Computed values

nickel monoaluminide in Pm-3m, phosphorus interstitial (P_i), most stable site, P taken from P2 gas
functional: PBEsol on rescaled r²SCAN geometries
remark: not checked against measurements
solution energy without ZPE correction: 2.70 eV
solution energy including r2SCAN zero-point energy: 2.75 eV

Co interstitial in a-Si3N4, charge +1, Fermi level at mid-gap, mean over cells' lowest sites
functional: PBEsol on r²SCAN geometries
remark: not checked against measurements; a learned potential made the glass; the guest binds to a flaw of the glass in some cells
solution energy referenced to bulk Co: 1.99 eV
solution energy referenced to the isolated Co atom: -3.83 eV

NiSi in Pnma, Pd on Si's site, rich limits set by the pure elements or spontaneous vacancies, ignoring other compounds
functional: r²SCAN
remark: not checked against measurements; may not be converged with the cell's size
Pd impurity formation energy in the Ni-rich limit, referenced to bulk Pd: 0.23 eV
Pd impurity formation energy in the Si-rich limit, referenced to bulk Pd: 1.18 eV

TaC in Fm-3m, W on Ta's site, rich limits set by the pure elements or spontaneous vacancies, ignoring other compounds
functional: PBEsol on r²SCAN geometries
remark: not checked against measurements
W impurity formation energy in the Ta-rich limit, referenced to bulk W: 0.80 eV
W impurity formation energy in the C-rich limit, referenced to bulk W: 0.37 eV

metallic rhodium in Fm-3m, substitutional silver impurity (Ag_Rh)
functional: r²SCAN
remark: not checked against measurements
solution energy of Ag relative to bulk Ag: 1.12 eV

an extra Co atom in amorphous CaMgSi2O6, charge +1, Fermi level at mid-gap, mean over cells' lowest sites
functional: r²SCAN+rVV10 on r²SCAN geometries
remark: not checked against measurements; a learned potential made the glass; the glass settled further in some cells
solution energy referenced to bulk Co: 1.42 eV
solution energy referenced to the isolated Co atom: -3.47 eV

diniobium nitride in P-31m, copper at the nitrogen position (Cu_N), the lowest of the inequivalent sites
functional: PBEsol on r²SCAN geometries
remark: not checked against measurements
solution energy of Cu relative to bulk Cu and N2: 6.38 eV

Rh-atom interstitial in amorphous SiCN:H film material with hydrogen concentration of 39 at.%, charge 0, mean over cells' lowest sites
functional: HSE06 on r²SCAN geometries
remark: not checked against measurements; the glass is a bond-switching model
solution energy referenced to the isolated Rh atom: -2.99 eV